Calculated properties

PrAuAl3 (I4mm) by PET-OMat-S (machine-learned potential) (remark: without LO-TO splitting) -> highest zone-center phonon frequency 341 cm⁻¹
cubic MgSn3 (Pm-3m, #221) by GGA-PBEsol (remark: without LO-TO splitting) -> highest zone-center phonon frequency 151 cm⁻¹
monoclinic C10H24N2NiO6 (C2, #5), pressure: 4 GPa by rVV10 (remark: without LO-TO splitting) -> highest zone-center phonon frequency 3488 cm⁻¹
orthorhombic Al7CoTa2Ti2 (Imm2, #44) by PET-OMat-S (machine-learned potential) (remark: without LO-TO splitting) -> highest zone-center phonon frequency 374 cm⁻¹
monoclinic BiPSe3 (P2_1/m, #11) by PET-MAD-S 1.6 (machine-learned potential) (remark: doubtful: it relaxed to a cell whose proportions differ from the given one's by over 8%; without LO-TO splitting) -> highest zone-center phonon frequency 360 cm⁻¹
tetragonal Al2CoNi (P4/mmm, #123) by HSE06 hybrid DFT (remark: without LO-TO splitting) -> highest zone-center phonon frequency 399 cm⁻¹
triclinic C16H8N2 (P-1, #2) by rVV10 (remark: doubtful: the cell isn't fully relaxed; without LO-TO splitting) -> highest zone-center phonon frequency 3124 cm⁻¹
tetragonal Mg2ScZn (I4/mmm, #139) by PET-OMat-S (machine-learned potential) (remark: without LO-TO splitting) -> highest zone-center phonon frequency 242 cm⁻¹
tetragonal Co2Cr2GaIr2Si (P-4m2, #115) by r2SCAN meta-GGA (remark: without LO-TO splitting) -> highest zone-center phonon frequency 347 cm⁻¹
orthorhombic Al8IrNi2PtW4 (Fmm2, #42) by MACE-MPA-0 (machine-learned potential) (remark: doubtful: it relaxed to a cell whose proportions differ from the given one's by over 8%; without LO-TO splitting) -> highest zone-center phonon frequency 336 cm⁻¹
hexagonal BaNiS3 (P6_3/mmc, #194) by GGA-PBEsol (remark: without LO-TO splitting) -> highest zone-center phonon frequency 360 cm⁻¹
monoclinic Co2MnNi6 (C2/m, #12) by MACE-MPA-0 (machine-learned potential) (remark: without LO-TO splitting) -> highest zone-center phonon frequency 248 cm⁻¹